At the r2SCAN+rVV10 level, monoclinic SnZrHf₂S₈ (space group C2/m) shows a heat of formation of -1.5 eV atom⁻¹. At the PET-MAD-S 1.6 (machine-learned potential) level, rhombohedral HgZn₃Mg₄F₈ (space group R3̄m) shows a heat of formation of -2.6 eV atom⁻¹. At the MACE-MPA-0 (machine-learned potential) level, monoclinic Hf₃C₂O (space group C2/m) shows a heat of formation of -1.6 eV atom⁻¹. According to DFT (r2SCAN), tetragonal Cu₂Ag (space group I4/mmm) has a heat of formation of 0.1 eV atom⁻¹. According to MACE-MPA-0 (machine-learned potential), tetragonal SnPb₄Se₂Te₃ (space group I4mm) has a heat of formation of -0.4 eV atom⁻¹. According to MACE-MPA-0 (machine-learned potential), Ba2Zn2Se3S (space group Pm) has a heat of formation of -1.3 eV atom⁻¹. According to DFT (r2SCAN), orthorhombic PtRb₂Te₂ (space group Immm) has a heat of formation of -1.0 eV atom⁻¹. According to r2SCAN+D3(BJ), monoclinic Al₂GaMg₂ (space group P2/m) (remark: doubtful: it includes the strain energy of another functional's geometry) has a heat of formation of 0.0 eV atom⁻¹. According to DFT-PBEsol, Mo2CrRuN4 (space group P-3m1) has a heat of formation of -0.3 eV atom⁻¹. According to hybrid DFT (HSE06), Ba2Sr4TiO8 (space group I4/mmm) has a heat of formation of -2.8 eV atom⁻¹. According to DFT-PBEsol, orthorhombic Rb₂GeClBr₃ (space group Immm) has a heat of formation of -1.4 eV atom⁻¹. According to r2SCAN+rVV10, hexagonal GaNiPtSc (space group P6₃mc) (remark: doubtful: it includes the strain energy of another functional's geometry) has a heat of formation of -0.9 eV atom⁻¹. At the hybrid DFT (HSE06) level, ZnSnAsSb (space group I212121) (remark: doubtful: it includes the strain energy of another functional's geometry) shows a heat of formation of -0.2 eV atom⁻¹. According to SOGGA, ScAuIn (space group P-62m) (remark: doubtful: it includes the strain energy of another functional's geometry) has a heat of formation of -0.7 eV atom⁻¹. According to r2SCAN+SOC, monoclinic CuAu₄Pd₃ (space group C2/m) (remark: doubtful: it includes the strain energy of another functional's geometry) has a heat of formation of -0.1 eV atom⁻¹. At the hybrid DFT (HSE06) level, monoclinic BiCaO₃ (space group P2₁/c) shows a heat of formation of -1.8 eV atom⁻¹. According to DFT (r2SCAN), NiAs-type NbS has a heat of formation of -1.1 eV atom⁻¹. According to rMS-RPBEl, a 2D sheet of tetragonal Ni₅AsTe₂ (space group I4/mmm) (1 ML) (remark: doubtful: it includes the strain energy of another functional's geometry) has a heat of formation of -0.2 eV atom⁻¹. According to N12, rhombohedral Mn₂GaLiO₆ (space group R3) (remark: doubtful: it includes the strain energy of another functional's geometry) has a heat of formation of -1.7 eV atom⁻¹. At the hybrid DFT (HSE06) level, orthorhombic ZnSc₃C (space group Cmcm) shows a heat of formation of -0.5 eV atom⁻¹. According to DFT (LDA), α-RuP₄ (remark: doubtful: it includes the strain energy of another functional's geometry) has a heat of formation of -0.5 eV atom⁻¹. Experimentally, TiSi2 (Fddd) has a formation enthalpy of -42.9 kcal/mol (298 K). At the DFT-PBEsol level, C40 TiSi2 (space group P6222) shows a heat of formation of -0.7 eV atom⁻¹. At the DFT (r2SCAN) level, tetragonal AlMn₂ (space group I4/mmm) shows a heat of formation of 0.0 eV atom⁻¹. At the DFT (LDA) level, trigonal HgGeTe (space group P3m1) (remark: doubtful: it includes the strain energy of another functional's geometry) shows a heat of formation of 0.0 eV atom⁻¹. Experiment gives Sn3Yb (Pm-3m) a formation enthalpy of -42.1 kcal/mol (AuCu3 type). At the BEEF-vdW level, AuCu3-type Sn₃Yb (remark: doubtful: it includes the strain energy of another functional's geometry) shows a heat of formation of -0.4 eV atom⁻¹. According to HSE06+D3(BJ), HfZr3Se8 (space group R-3m) has a heat of formation of -1.5 eV atom⁻¹. At the MACE-MPA-0 (machine-learned potential) level, orthorhombic Zn₃CdSTe₃ (space group Amm2) shows a heat of formation of -0.5 eV atom⁻¹. According to DFT (LDA), Ca2AlBiO6 (space group P21/c) (remark: doubtful: it includes the strain energy of another functional's geometry) has a heat of formation of -2.5 eV atom⁻¹. At the rVV10 level, tetragonal Sn₆Rh₄La (space group I4̄2m) (remark: doubtful: it includes the strain energy of another functional's geometry) shows a heat of formation of -0.5 eV atom⁻¹. According to hybrid DFT (HSE06), cubic Ag₄TeO₄S (space group P2₁3) (remark: doubtful: it includes the strain energy of another functional's geometry) has a heat of formation of -0.7 eV atom⁻¹. According to hybrid DFT (HSE06), tetragonal Sn₂ZnCdAs₄ (space group I4̄) (remark: doubtful: it includes the strain energy of another functional's geometry) has a heat of formation of -0.2 eV atom⁻¹. At the r2SCAN+rVV10 level, hexagonal Ni₃Ta (space group P6₃/mmc) shows a heat of formation of -0.3 eV atom⁻¹.